O₆RuSr₂Ti (space group I4/m), at a pressure of 20 GPa; PBEsol+DMFT; maximum long-time d-shell magnetic moment in the paramagnetic phase: 1.437 Bohr magnetons; largest unscreened (instantaneous) d-shell local moment: 1.928 Bohr magnetons
N₂ScY (space group Pmmn), -0.75% (001) biaxial strain; PET-OMat-S+D3(BJ) (machine-learned potential); cell volume per atom: 12.7 A^3/atom
CdHgZn4Se2Te4 (space group P2); PET-OMat-S (machine-learned potential); enthalpy of formation: -0.34 eV/atom
Bi₂SnSr₂ (space group Cmc2₁); PET-OMat-S (machine-learned potential) (remark: without LO-TO splitting); top zone-centre optical mode: 134 cm⁻¹
CdHgS₂ (space group I-42d); PET-OMAD-S (machine-learned potential); shear modulus (VRH average): 15.63 GPa; VRH Young's modulus: 43.11 GPa; second-order elastic constant C11: 70.04 GPa; second-order elastic constant C12: 53.89 GPa; second-order elastic constant C13: 53.83 GPa; second-order elastic constant C33: 70.75 GPa
Fe₃Nb₂Sn₂ (space group R3m); DFT (LDA); cell volume per atom: 15.1 A^3/atom
In₂Pd (space group P4/mmm); SevenNet-l3i5 (machine-learned potential); second-order elastic constant C44: 2.55 GPa; ν (Hill average): 0.432; longitudinal sound speed in the polycrystalline material: 2.993 km/s; polycrystalline transverse sound velocity: 1.037 km/s; θD from elastic constants: 124.8 K
CN₃Nb₂W₂ (space group Amm2); DFT-PBEsol; bulk resistivity at room temperature: 15.6 micro-ohm cm
AlW₂ (space group I4/mmm); hybrid DFT (HSE06); near-Fermi-level density of states (DOS, window half-width ≈ 0.2 eV): 0.574 states/eV per atom; mean magnitude of the group velocity on the Fermi surface: 4.820 10⁵ m/s; shear modulus (VRH average): 106.3 GPa; VRH Young's modulus: 277.0 GPa; second-order elastic constant C11: 369.6 GPa; second-order elastic constant C12: 185.8 GPa
AuGe₂NiY (space group I-4m2); DFT-PBEsol; cell volume per atom: 17.4 A^3/atom
C₂Lu₄PSn (space group P-6m2); DFT (r2SCAN); cell volume per atom: 19.3 A^3/atom
NaBaYWO6 (space group F-43m); DFT (r2SCAN); lattice parameter along the a axis: 8.308 Å; crystal density: 6.128 g cm⁻³; mean nearest-neighbour distance: 2.160 Å
AlMoN₂ (space group P3m1); DFT-PBEsol; θD from elastic constants: 557.8 K
CdMg₃S₄ (space group Pmm2); PBEsol+D3(BJ); cell volume per atom: 22.4 A^3/atom
Ag₅Al (space group P4/mmm), at a pressure of 6 GPa; DFT (r2SCAN); cell volume per atom: 16.1 A^3/atom
CrCo2Al (space group Fm-3m), -1% biaxial strain in the (001) plane; DFT (r2SCAN); near-Fermi-level density of states (DOS, window half-width ≈ 0.2 eV): 0.627 states/eV per atom; mean magnitude of the group velocity on the Fermi surface: 2.025 10⁵ m/s; near-EF spin polarization: 92.92 %; largest single-site spin moment (m_max): 1.572 Bohr magnetons; total energy per atom referenced to zero strain: 2.032 meV atom⁻¹; mean biaxial stress (tension positive): -2.808 GPa